Calculated properties

We ran HSE06 on SrCd6Zn2Ag2 (Amm2) (remark: doubtful) and found that its mixing energy relative to SrCd6Zn4 and SrCd6Ag4 in the P-6m2 structure is 2.352 meV atom⁻¹.
We ran r²SCAN on a substitutional Si impurity at the Al site in NbPd2Al (#123) (1 of 8 replaced) and found that its substitutional energy is 0.9 eV.
We ran r²SCAN on a neutral Mo monovacancy in D022 MoNi3 (supercell size: 36 atoms) and found that its average outward displacement of the defect's nearest neighbors is -0.021 angstrom and its maximum change in position of a host atom is 0.088 angstrom.
We ran PBEsol on a (100)-oriented surface of CaPd2SiP (#107) (film thickness 4.1 Å) and found that its γ_surf is 1.2 J/m².
When a (101)-oriented surface of Sc3Ru2Al (#123) (film thickness 6.1 Å) is calculated with PBEsol, the work function φ is 3.7 eV.
When a neutral Nb monovacancy in NbWS3Te (#6) (36-atom supercell, referenced to the pure elements) is calculated with HSE06+D3(BJ) (remark: doubtful: it includes the strain energy of another functional's geometry), the formation energy E_f is 6.8 eV.
We ran PBEsol on YLuW2N6 (#15) and found that its cell volume per atom is 15 Å³ per atom.
When the (100) surface of BaUTe4 (C2/m) (6.1 Å film) is calculated with MACE-MPA-0 (machine-learned potential), the γ_surf is 0.3 J/m².
We ran PET-OMAD-S (machine-learned potential) on a (100)-oriented surface of Cu2InGaSe2Te2 (#5) (film thickness 14.7 Å) and found that its γ_surf is 0.5 J/m².
We ran HSE03 on a (11-20)-oriented surface of Zr4SnC2Se (#187) (film thickness 5.1 Å) and found that its calculated band-gap energy is 0.0 eV.
When a substitutional Mn impurity at the Ni site in Ta3NiS6 (#182) (1 of 4 replaced) is calculated with PBEsol (remark: doubtful: the run may have ended in a false, metastable or unconverged electronic or spin state), the total spin moment per cell is 4.049 μ_B and the maximum local spin moment is 0.746 μ_B.
When a neutral O vacancy (next to 2 Al and 2 Ti) in Al4ZrTiO10 (Amm2) (48-atom cell) is calculated with optB88-vdW, the calculated largest energy gap near the Fermi level is 2.329 eV and the calculated energy gap between occupied and unoccupied states is 1.241 eV.
We ran r2SCAN+rVV10 on a substitutional Ag impurity at the Ir site in Ti2CrIr (#123) (1 of 8 replaced) (remark: doubtful: the cells may be in different spin or electronic states, so their differences needn't come from the stated change) and found that its average DOS within approximately ±0.4 eV of the Fermi level is 0.674 states/eV per atom and its total spin moment per cell is 6.485 μ_B.
When a substitutional Hg impurity at the Zn site (site 1 of 3) in MgCdZn6S8 (#111) (1 of 12 replaced) is calculated with HSE06, the substitutional energy is 1.5 eV.
When a neutral Si-on-Ge antisite (site 1 of 3) in SnSi7C2Ge6 (#44) (supercell size: 32 atoms) is calculated with AM05, the average DOS within approximately ±0.4 eV of the Fermi level is 0.186 states/eV per atom.
We ran HSE06 on a (110)-oriented surface of HfFePtAl (#216) (film thickness 10.9 Å) and found that its net magnetic moment μ is 0.6 Bohr magnetons per atom.